Simulation summary

formula; space group; case; theory; remark; result; measured
rock-salt CdS; Fm-3m; at 3 GPa; DFT-PBE; -; "density 5.988 g/cm³; mean distance to the nearest neighbour 2.716 Å; shortest distance from Cd to another atom 2.716 Å"; CdS (hexagonal, P63mc) at ambient pressure: density 4.83 g/cm³ (293 K)
rhombohedral Zn3TlCrO6; R3m; -; PBE+U; -; net moment 0.27 μB/atom; -
cubic CsSrBr3; Pm-3m; lattice parameters set to CsCaBr3 values; DFT-PBE; -; Poisson's ratio (Hill average) 0.336; -
K2ClBr; Cm; -; DFT-r2SCAN; -; energy of formation -2.15 eV/atom; -
ordered InTe0.5Se0.5; -; two-dimensional (2D) nanosheet; DFT-r2SCAN; doubtful; electron affinity 4.09 eV; -
trigonal InGaAlP3; P3m1; lattice parameters set to InGaAlAs3 values; DFT-PBEsol; -; bulk modulus 45 GPa; -
NaWO2; R-3m; -; DFT-PBE; -; volume 10.6 Å³/atom; -
AgHgSbS3; Cc; on the lattice of AgHgAsS3; DFT-r2SCAN; -; calculated band gap 1.20 eV; -